Calculated properties

NaSrPaZrO6 (Pc) | r²SCAN | separation between the self-trapped electron level and the bottom of the conduction band: 1.90 eV | EST (electron): 0.96 eV | electron self-trapping energy at a metal or metalloid site: 0.96 eV